Simulation summary

Formula, Space group, Case, Method, Remark, Result
Al(CH₃)₃Cl* + MoCl₄* → Al(CH₃)₂Cl* + Mo(CH₃)Cl₄* on Mo(110), -, -, RPBE//rev-vdW-DF2, "a pose with a barely broken bond is lower; only an estimate, as no saddle converged; a reactant or product has no intact minimum; the top lies below the separated reactants or products", activation energy relative to the separately adsorbed reactants -0.04 eV
wurtzite AlN with Ca on 6.25% of the cation sites and compensating vacancies on 2.08% of the N sites, -, "stress-free, one quasi-random Al45Ca3N47 cell", r2SCAN+rVV10, -, open-circuit longitudinal sound velocity along the c axis 10.26 km s⁻¹
HfO2, Pca21, "interstitial H, charge 0, spin 1/2, about C1 symmetry, nucleus: O with 4 Hf at 2.11 to 2.27 Å, 2.62 Å from the atom with the most spin", PBEsol on HSE06 geometries, this charge is never the stable one; the electron may be partly the host's own, isotropic ¹⁷O hyperfine constant A_iso -16.1 MHz; ¹⁷O anisotropic hfi parameter (A∥ − a)/2 -8.09 MHz; spin-up minus spin-down electron count in the atom's Voronoi cell 0.070 electrons
wurtzite ZnO, -, "lithium replacing zinc, defect charge -1, concentration 1e20 cm⁻³, carrier-phonon scattering not included", PBEsol (partly with r2SCAN force constants) + T-matrix and Boltzmann transport, the same calculation in r2SCAN missed its lab check on dopants that give free carriers; the defect's scattering is probably a little low; the longest shear waves are probably too slow, mean phonon-defect scattering rate τ⁻¹ at a frequency of 0.5 THz 0.016 ns⁻¹; mean phonon-defect scattering rate τ⁻¹ at a frequency of 1 THz 0.25 ns⁻¹
amorphous InGaZnO_x (In/Ga/Zn molar ratio 1/3/2), -, "O atom (bonded to 2 Ga and 2 Zn at 1.90 to 2.14 Å), pristine, quenched model 1", HSE06 on r2SCAN geometries, such values missed their lab check; a learned potential made the glass, nuclear quadrupole coupling constant C_Q of ¹⁷O -3.20 MHz
amorphous InGaZnO_x (In/Ga/Zn molar ratio 1/1/2), -, "Zn atom (bonded to 4 O; 3.95 Å from the defect) at an O vacancy (charge 0; the missing O was bonded to 1 In, 1 Ga and 2 Zn; nearest metals Zn at 1.6 Å, In at 1.9 Å, Zn at 2.3 Å, Ga at 2.5 Å and Zn at 3.2 Å)", HSE06 on r2SCAN geometries, such values missed their lab check; a learned potential made the glass; it may ionize in a larger cell; includes a lasting rearrangement of the glass, zinc-67 quadrupolar coupling C_Q 34.5 MHz
wurtzite Al₀.₆₇Sc₀.₃₃N with 8.33% Ti on the cation sublattice and 8.33% C on the anion sublattice, -, "zero external stress, random alloy modelled by one Al₂₈Sc₁₆Ti₄C₄N₄₄ SQS", r2SCAN+rVV10, -, mean Bader net atomic charge on aluminum 2.49 e; mean Bader net atomic charge on scandium 1.88 e; mean Bader net atomic charge on titanium 1.91 e; mean Bader net atomic charge on nitrogen -2.23 e; mean Bader net atomic charge on carbon -2.28 e
substitutional O on the Se site in freestanding 2H-MoSe₂ monolayer, -, -, HSE, -, thermodynamically stable charge state with the Fermi level at mid-gap 0.00 e; only stable defect charge 0.00 e
InGaZnO₄ with an amorphous structure, -, "O atom (bonded to 2 In and 2 Zn; 3.17 Å from the defect) at interstitial H (charge +1; as a hydroxyl; nearest metals Ga at 2.5 Å, In at 2.7 Å, In at 2.8 Å, Ga at 3.1 Å and In at 3.1 Å)", r²SCAN, such values missed their lab check; a learned potential made the glass, nuclear quadrupole coupling constant C_Q of ¹⁷O -3.21 MHz; electric field gradient asymmetry parameter 0.33
gas-phase dissociative ionization e⁻ + AsHMe → AsH⁺ + CH3 + 2 e⁻, -, -, PBE0-D3(BJ)//ωB97X-D3(BJ), not checked against measurements, "E_th (thermochemical, 0 K) 12.14 eV"
gas-phase reaction Ir(hfac)(C2H4)2 + H2 → IrH(C2H4)2 + Hhfac, -, hfac: hexafluoroacetylacetonato, transition-state theory on CCSD(T)//PBE0-D3(BJ), not checked against measurements; the saddle lies below the separated products; oxidative addition wasn't searched, log10 of the pseudo-first-order rate coefficient (s⁻¹) at 200 °C under 100 Pa of the co-reactant -8.1; log10 of the pseudo-first-order rate coefficient (s⁻¹) at 300 °C under 100 Pa of the co-reactant -5.9; log10 of the pseudo-first-order rate coefficient (s⁻¹) at 400 °C under 100 Pa of the co-reactant -4.3
Rh, Fm-3m, "Nb on Rh's site next to a vacancy of Rh, in the lowest form on its migration path", GGA-PBEsol, a rival form or path lies close; this method missed its lab check, "minimum principal component of the elastic dipole tensor (positive = expansive) -4.8 eV; median of the three elastic dipole tensor eigenvalues (positive when the crystal tends to expand) -2.1 eV; P_1 (elastic dipole principal values ordered P_1 ≥ P_2 ≥ P_3, positive for dilatation of the crystal) -2.0 eV"
tetragonal P42/nmc phase of Hf₀.₂₅Zr₀.₇₅O₂ with 6.25% of the O sublattice left vacant without charge compensation, -, "zero external stress, random alloy modelled by one Zr₂₄Hf₈O₆₀ SQS", GGA-PBEsol, not checked against measurements, shortest lattice parameter of the pseudocubic cell 5.050 Å; intermediate axis length of the pseudocubic unit cell 5.061 Å; largest pseudocubic lattice parameter 5.148 Å
reaction of [TaO(OH)₃(H₂O)₂] with C₆H₆O in water to give [Ta(C₆H₅O)(OH)₄(H₂O)] and H₂O, -, "ligand, in any protonation state: phenolate", ωB97M-V/C-PCM//B3LYP-D4 with no outer waters, "not checked against measurements, and ωB97M-V/SMD's mean absolute error on binding constants is 8.1 log units", decimal logarithm of the equilibrium constant K at 25 °C 4.3
gaseous Ge(vinyl)2, -, name: divinylgermanium, ωB97M-V//ωB97X-D3(BJ), -, spin degeneracy of the electronic ground state 1
oxygen vacancy in amorphous In–Ga–Zn–O (In:Ga:Zn = 1:1:4), -, "sample #3 (156 atoms), Fermi level at the CBM, relative to ½O₂", HISS, a learned potential made the glass; not checked against measurements, "E_form (q = +2, most stable site) 3.30 eV; E_form (q = 0, most stable site) 2.67 eV"